Computed values

According to r2SCAN, BiBO3 (space group P2/c) has an electron DOS effective mass of 1.7 m_0, a Nc at 300 K of 5.7e+19 cm^-3, an energy of the next conduction band above the lowest one of 0.00 eV, a hole effective mass mh* of 1.1 m_0, a density of states effective mass of holes of 1.8 m_0 and an effective density of states in the valence band at 300 K of 6e+19 cm^-3.

According to r2SCAN, Ho3Rh9Sn3Si2 (space group P-62m) has a number of 5d electrons per holmium atom in filled states of 2.0, a Ho 5d-band center vs. EF (occupied states) of -3.10 eV, a number of 4d electrons per rhodium atom in filled states of 8.4, a Rh 4d-band center vs. EF (occupied states) of -2.88 eV, a number of 5s electrons per tin atom in filled states of 1.3 and a Sn 5s-band center vs. EF (occupied states) of -8.61 eV.

At the r2SCAN+U level, MgSc2MoO6 (space group P1) shows a hole effective mass at 11° from [011] of 14 m_0, a hole effective mass at 20° from [110] of 19 m_0 and a hole effective mass at 23° from [101] of 20 m_0.

At the r2SCAN level, MgSc3S4 (space group I4/mmm) shows a Mg–S nearest-neighbor distance of 2.53 Å and a Sc–S nearest-neighbor distance of 2.60 Å.

At the r2SCAN+rVV10 level, RbMgBrCl2 (space group P4/mmm) shows a VB1–VB2 splitting of 0.00 eV.

According to r2SCAN+rVV10, K3LiU2Te6 (space group C2/m) has a density of states at the Fermi level of 0.21 per eV per atom.

According to r2SCAN, Li2BeH4 (space group I-42m) has an average atomic basin volume of lithium from Bader analysis of 3.7 Å3, an average atomic basin volume of beryllium from Bader analysis of 2.1 Å3 and an average atomic basin volume of hydrogen from Bader analysis of 14.0 Å3.

According to r2SCAN + SOC, Ca2AsAt (space group R-3m) has a valence-band spin-splitting energy of 0.00 meV, a valence-band linear Rashba/Dresselhaus spin-splitting coefficient of 0.00 eV Å, a CB spin splitting of 0.00 meV and a conduction-band spin-splitting constant α of 0.00 eV Å.